Compound; Symmetry; System; Method; Remark; Result
rock-salt PbSe; Fm-3m; Te substituting for Pb, 1 in 16; hybrid DFT (HSE06); -; calculated E_gap (HOMO-LUMO) 0.000 eV
CsCdBiBr6; P312; (11-20)-oriented surface, 14.5 Å thin film; hybrid DFT (HSE06); -; "mean distance to the closest neighbouring atom 2.805 Å; z_max − z_min of the slab's atomic positions 13.92 Å; closest atom–atom distance 2.511 Å"
Fe7InN2; Fm-3m; -; DFT-PBEsol; -; "electronic density of states near the Fermi level (within about 0.4 eV) 1.164 states/eV per atom; spin polarisation in the vicinity of the Fermi level -29.15 %; maximum local spin moment 3.010 μ_B"
Ba2HFBr2; P-4m2; Se_Br, 1 of 8 replaced; AM05; -; "net magnetic moment of the simulation cell (spin only) 1 μ_B; maximum local spin moment 0.646 μ_B"
Ba2In2O5; P4/mmm; Cd_In, 1 of 8 replaced; DFT (LDA); doubtful: the moment doesn't fit the electron count, so bands are partly filled on this k-mesh; "net magnetic moment of the simulation cell (spin only) 0.527 μ_B; maximum local spin moment 0.054 μ_B"
InS; Pnnm; Zn substituting for In, 1 in 16; DFT (r2SCAN); -; "cell parameter a 4.556 Å; unit cell dimension b 10.71 Å; cell parameter along the c axis 3.958 Å; mean dopant-site bond length (CN = 4) 2.481 Å; relative change in volume per atom -2.667 %"
MnPt9Sn2; P4/mmm; V_Sn^{0}, 24-atom supercell; r2SCAN+rVV10; -; "electronic density of states near the Fermi level (within about 0.4 eV) 0.711 states/eV per atom; spin polarisation in the vicinity of the Fermi level 10.77 %; net magnetic moment of the simulation cell (spin only) 9.953 μ_B; maximum local spin moment 4.272 μ_B"
Ni7GaAs2; I4/mmm; (1 0 0)-oriented surface, 7.2 Å thin film; hybrid DFT (HSE06); -; calculated bandgap energy 0.00 eV
Mg5AgZn2; I4/mcm; -; PET-OMat-S (machine-learned potential); -; bulk modulus K 45 GPa
At; Cmce; sheet, 2 layers; MGGAC; -; electron affinity χ 4.63 eV
Mg2Pb5S5Se2; Cm; P_S (site 5 of 5), 1 of 15 replaced; DFT (r2SCAN); -; ΔE_sub 2.29 eV
WRu3CoSi5; P4mm; -; hybrid DFT (HSE06); doubtful: it includes the strain energy of another functional's geometry; E_form -0.45 eV per atom
B2 MgTb; -; Mn_Mg, 6.25% Mn-doped; DFT (r2SCAN); -; "electronic density of states near the Fermi level (within about 0.4 eV) 2.152 states/eV per atom; spin polarisation in the vicinity of the Fermi level -59.27 %; net magnetic moment of the simulation cell (spin only) 108.2 μ_B; maximum local spin moment 6.195 μ_B"
MoAs2; C2/m; Se_Mo, 1 of 12 replaced; DFT (LDA); -; electronic density of states near the Fermi level (within about 0.4 eV) 0.429 states/eV per atom
Hf3Cr2N5; I4/mmm; (1 1 0)-oriented surface, 8.8 Å thin film; DFT-PBEsol; doubtful; spin polarisation in the vicinity of the Fermi level 3.52 %
Ti3Cu4Ge2; P-62m; -; MACE-MPA-0 (machine-learned potential); -; "G_VRH 61.37 GPa; aggregate Young's modulus Y (VRH) 160.3 GPa; elastic constant C11 210.3 GPa; elastic constant C12 88.07 GPa; elastic constant C13 113.5 GPa; elastic constant C33 189.2 GPa"
K2SrCr2O8; R-3m; Sr_K^{0}, 26-atom supercell; r2SCAN+rVV10; doubtful: the cell's symmetry or starting geometry may have kept it from a lower structure; "net magnetic moment of the simulation cell (spin only) 1 μ_B; maximum local spin moment 0.450 μ_B"
Ga2AlB2As5; R3m; (11-20)-oriented surface, 3.7 Å thin film; HSEsol; -; calculated bandgap energy 2.10 eV
D019 Mn3Ga; -; Hf_Mn, 1 of 18 replaced; hybrid DFT (HSE06); not the ground state; "electronic density of states near the Fermi level (within about 0.4 eV) 0.397 states/eV per atom; spin polarisation in the vicinity of the Fermi level -38.65 %; net magnetic moment of the simulation cell (spin only) 71.11 μ_B; maximum local spin moment 4.397 μ_B"
Mg3La3Ir2Au; P-62m; (10-10)-oriented surface, 6.5 Å thin film; SOGGA; -; electronic density of states near the Fermi level (within about 0.2 eV) 0.668 states/eV per atom
GdCuO2; R-3m; -; hybrid DFT (HSE06); -; calculated bandgap energy 3.74 eV
Sc2WRh9; P4/mmm; Ta_Sc, 1 of 8 replaced; r2SCAN+SOC; -; electronic density of states near the Fermi level (within about 0.4 eV) 0.796 states/eV per atom
V3Ru2Fe2; -; (0001)-oriented film, with a thickness of about 12 Å, orientation given in the ordered crystal's own axes; GAM; doubtful; "electronic density of states near the Fermi level (within about 0.2 eV) 0.987 states/eV per atom; spin polarisation in the vicinity of the Fermi level -26.69 %; maximum local spin moment 2.513 μ_B"
Cu3Sn; P63/mmc; Mn substituting for Cu, 1 in 18; PBEsol+DMFT; -; "largest screened d-shell local moment in the paramagnetic phase 3.421 μ_B; highest instantaneous on-site magnetic moment of the d electrons 3.575 μ_B"
InAlSe3; Cmc21; neutral Se-on-Al antisite, 30-atom cell; N12; -; "net magnetic moment of the simulation cell (spin only) 1 μ_B; maximum local spin moment 0.281 μ_B"
CoPt2Ni2; R3m; (11-20)-oriented surface, 5.3 Å thin film; PBEsol+DMFT; -; "largest screened d-shell local moment in the paramagnetic phase 1.663 μ_B; highest instantaneous on-site magnetic moment of the d electrons 1.916 μ_B; quasiparticle mass renormalization 3.297"
NaLiBa2H6; P4/mmm; -; DD-RSH-CAM; -; "calculated maximum gap around the Fermi energy 3.867 eV; calculated E_gap (HOMO-LUMO) 3.867 eV"
InGeTe3; -; P substituting for Te in a sheet, 4.17% P; TM; -; WF 5.38 eV
CaLaYAg; P4mm; (1 1 0)-oriented surface, 10.2 Å thin film; GAM; -; electronic density of states near the Fermi level (within about 0.2 eV) 1.351 states/eV per atom
Rb2GeCl4Br2; I4/mmm; V_Rb^{0}, 36-atom supercell; hybrid DFT (HSE06); -; "calculated maximum gap around the Fermi energy 2.631 eV; calculated E_gap (HOMO-LUMO) 0.000 eV"
Mg2SiO4; Fddd; (001) surface, 5.4 Å film; DFT (r2SCAN); -; surface formation energy 1.20 J/m2
Nb2In5; -; (100)-oriented film, ~10 Å thick, outermost In replaced by Zn; HSEsol; -; calculated bandgap energy 0.00 eV